HSE gives Mo$_{4}$PtTa$_{5}$ (space group P4/mmm) a calculated bandgap energy of 0.0 eV.

r²SCAN predicts that the (010) surface of NbCuSn (space group Pnma) (7.8 Å film) has a mean nearest-neighbor separation of 2.548 Å, a slab thickness d between the centres of the outermost atoms of 6.326 Å and a minimum distance between any two atoms of 2.439 Å.

HSE predicts that the MnTi$_{2}$Zr (110) surface (space group P4/mmm) (d$_{slab}$ = 6.4 Å) has a DOS within ~0.2 eV of E$_{F}$ of 0.821 states/eV per atom.

PET-OMat-S (machine-learned potential) predicts that $\mathrm{P_{S}}$ (site 4 of 10) in Hf$_{2}$NbS$_{10}$Zr$_{2}$ (space group P3m1) (1/30 substitution) (remark: doubtful: it includes the strain energy of another functional's geometry) has a substitution energy E$_{sub}$ of 2.5 eV.

r²SCAN gives $\mathrm{Sn_{Ta}}$ in Ge$_{6}$Nb$_{2}$Ta (space group C222) (1/4 substitution) a length of lattice vector a of 4.974 Å, a lattice constant b of 8.708 Å, a c of 6.856 Å, an average distance from the dopant site to its 10 nearest neighbors of 2.932 Å and a relative change in volume per atom of 2.359 %.

r²SCAN+rVV10 gives neutral $\mathrm{V_{Al}}$ in Al$_{2}$IrNi$_{2}$RhTi$_{2}$ (space group P-4m2) (32-atom supercell) a DOS within ~0.4 eV of E$_{F}$ of 0.713 states/eV per atom.

rMS-RPBEl predicts that neutral $\mathrm{V_{Bi}}$ in AuBiCs$_{2}$ (space group Cmcm) (32-atom supercell) (remark: doubtful) has a net spin magnetic moment per cell of 0.999 μ_B.

r²SCAN gives the (110) surface of PtNiAl2 (space group Fm-3m) (6.3 Å film) a mean nearest-neighbor separation of 2.519 Å, a slab thickness d between the centres of the outermost atoms of 4.366 Å and a minimum distance between any two atoms of 2.441 Å.

AM05 gives the N$_{2}$Te$_{3}$Y$_{4}$ (010) surface (space group C2/m) (d$_{slab}$ = 8.1 Å) an electron affinity (EA) of 2.8 eV.

r²SCAN gives NbV$_{7}$W$_{6}$ (space group Pm) a DOS within ~0.4 eV of E$_{F}$ of 0.944 states/eV per atom.

MACE-MPA-0 (machine-learned potential) predicts that AuCo$_{4}$Cu$_{3}$Ni$_{2}$Pt$_{6}$ (space group P1) has an incompressibility of 201 GPa.

DFT-LDA predicts that Sb substituting for S (next to 6 Sr) in Sr4PbS5 (space group I4/mmm) (1 in 25) (remark: doubtful: it includes the strain energy of another functional's geometry) has a substitution energy E$_{sub}$ of 4.5 eV.